We ran PET-OMat-S (machine-learned potential) on RhCo (space group P-6m2, no. 187) and found that its total energy with respect to the CuPt structure type is -29.98 meV per atom.